Simulation summary

We ran PET-OMat-S (machine-learned potential) on Ni2PdCuIn8 (P422) and found that its lowest optical phonon at the zone centre (negative if imaginary) is 45.50 cm⁻¹.
We ran SOGGA11 on AgBa<sub>2</sub>LiP<sub>2</sub> (P-6m2) and found that its lowest optical phonon at the zone centre (negative if imaginary) is -370.1 cm⁻¹.
We ran vdW-DF2 on ordered Ta<sub>0.5</sub>Nb<sub>0.5</sub>As (Imm2) (+2.4% biaxial strain in the (001) plane, other dimensions held) and found that its lowest optical phonon at the zone centre (negative if imaginary) is 108.0 cm⁻¹.
We ran PET-OMAD-S (machine-learned potential) on Ba<sub>3</sub>Bi<sub>4</sub>In<sub>2</sub> (C2/m) and found that its lowest optical phonon at the zone centre (negative if imaginary) is 22.29 cm⁻¹.
When AlAsInP (Pmm2) (+3% uniaxial strain along [001]) is calculated with DFT-PBEsol, the lowest optical phonon at the zone centre (negative if imaginary) is 75.99 cm⁻¹.
We ran PET-OMat-S (machine-learned potential) on Al<sub>3</sub>Co<sub>4</sub>Ru (P4mm) and found that its lowest optical phonon at the zone centre (negative if imaginary) is 113.3 cm⁻¹.
When AlPd<sub>4</sub>U (F-43m) is calculated with DFT-PBEsol, the lowest optical phonon at the zone centre (negative if imaginary) is -93.77 cm⁻¹.
We ran MACE-MPA-0 (machine-learned potential) on CoGeNi<sub>3</sub>Ta (P3m1) and found that its lowest optical phonon at the zone centre (negative if imaginary) is 84.67 cm⁻¹.
We ran SevenNet-0 (machine-learned potential) on GaMnNiRh (Pmmm) and found that its lowest optical phonon at the zone centre (negative if imaginary) is 90.05 cm⁻¹.
When LiAgSnN2 (P-4m2) is calculated with SevenNet-l3i5 (machine-learned potential), the lowest optical phonon at the zone centre (negative if imaginary) is -54.61 cm⁻¹.
When BaTiAs2 (Cmcm) is calculated with MACE-MPA-0+D3(BJ) (machine-learned potential), the lowest optical phonon at the zone centre (negative if imaginary) is 19.21 cm⁻¹.
When AlNi<sub>12</sub>P<sub>3</sub> (P4/mmm) is calculated with SevenNet-0 (machine-learned potential), the lowest optical phonon at the zone centre (negative if imaginary) is -80.26 cm⁻¹.